CH3CH2I* → CH3CHI* + H* on Ir(111) precovered with 4.8 I/nm² (surface cell area 1.03 nm²) was studied in harmonic transition-state theory on RPBE//rev-vdW-DF2 (remark: the reactant is unbound in this method, so this means little), where its log10 of the forward rate constant in s⁻¹ at 200 °C equals -1.9, its log10 of the forward rate constant in s⁻¹ at 300 °C equals 0.6 and its log10 of the forward rate constant in s⁻¹ at 400 °C equals 2.3.
Within harmonic transition-state theory on optB88-vdW//rev-vdW-DF2, the reaction RuCl2(CO)3* + Si* → RuCl(CO)3* + SiCl* on Ru(0001) precovered with 12.6 Si per nm² (1.59 nm² cell) (remark: the same calculation in rev-vdW-DF2 missed its lab check on clean surfaces' barriers; the surface itself rearranges; an adsorbed state may be short-lived; it may split as it lands; the layer has a lower arrangement that the search missed; the barrier may be far too high, as the path may not begin at the reactant's lowest pose; the search may have missed a lower arrangement of the layer; may be too fast, as any rise to the separated fragments isn't counted) is found to have a log10 k_fwd (s⁻¹ per site, unit coverages) at 200 °C of 3.4, a log10 k_fwd (s⁻¹ per site, unit coverages) at 300 °C of 5.0 and a log10 k_fwd (s⁻¹ per site, unit coverages) at 400 °C of 6.1.
Within harmonic transition-state theory on rev-vdW-DF2, bond cleavage in HCOOH* yielding CHOH* and O* on the (111) facet of Rh after preadsorption of 1.9 C5H4Et per nm² (surface cell area 1.57 nm²) (remark: this method missed its lab check on clean surfaces' barriers) is found to have a log10 of the forward rate constant in s⁻¹ at 200 °C of 3.3, a log10 of the forward rate constant in s⁻¹ at 300 °C of 4.9, a log10 of the forward rate constant in s⁻¹ at 400 °C of 6.0 and a base-10 logarithm of the per-site reverse rate constant in s⁻¹ at 300 °C and unit coverages of 7.0.
the splitting of surface-bound HCOOH into surface-bound COOH and H on the molybdenum (321) surface already carrying 2.4 cyclopentadienyl ligands per square nanometer (surface cell area 1.67 nm²) was studied in harmonic transition-state theory on optB88-vdW//rev-vdW-DF2 (remark: the same calculation in rev-vdW-DF2 missed its lab check on clean surfaces' barriers; the layer has a lower arrangement that the search missed; the barrier may be far too high, as the path may not begin at the reactant's lowest pose), where its log10 of the forward rate constant in s⁻¹ at 200 °C equals 5.4, its log10 of the forward rate constant in s⁻¹ at 300 °C equals 6.8, its log10 of the forward rate constant in s⁻¹ at 400 °C equals 7.7 and its base-10 logarithm of the per-site reverse rate constant in s⁻¹ at 300 °C and unit coverages equals 4.2.